Calculated properties

Mg5Y3 (I4/mmm, No. 139) (in the unit cell of Mg5Sc3) was studied in DFT (PBEsol), where its density of electronic states g(E) within roughly 0.2 eV on either side of the Fermi level equals 0.772 states/eV per atom.